First-principles data

| Crystal | Space group | Case | Functional | Result |
|---|---|---|---|---|
| Ca2Pd2Zn | Immm | (112) surface | DFT (r2SCAN) | surface energy per unit area 0.89 J/m2 |
| Tb4Ti3O12 | P-1, #2 | - | DFT (r2SCAN) | crystal density 7.50 g/cm^3; signed distance to the hull of all other phases (positive above) 45 meV per atom |
| KMgAlP2 | P2/m, #10 | temperature: 300 | DFT (r2SCAN) | maximum directional lattice thermal conductivity at 300 K from the Boltzmann transport equation with r2SCAN 8.46 W m-1 K-1; Tr(κL)/3 of the isotopically pure material at 300 K (BTE, r2SCAN functional) 5.96 W m-1 K-1; proportion of heat-carrying phonon scattering due to four-phonon interactions in an r2SCAN BTE calculation at 300 K 9.9 %; κ-weighted median phonon MFP (r2SCAN, BTE, 300 K) 28.9 nm; lattice contribution to the thermal conductivity along a at 300 K (Boltzmann transport, r2SCAN functional) 6.49 W m-1 K-1; lattice thermal conductivity along the b axis at 300 K (BTE, r2SCAN) 8.46 W m-1 K-1 |
| CsSrH3 | Pm-3m, #221 | - | r2SCAN+rVV10 | pressure coefficient of the mean refractive index 19.64 10⁻³ per GPa; stress-optical constant C_max 2.66 per TPa; maximum acousto-optic figure of merit M2 for longitudinal waves 5.60 10⁻¹⁵ s³/kg; highest value of the Brillouin figure n⁷p²/(ρv) 125.8 10⁻⁹ m² s/kg |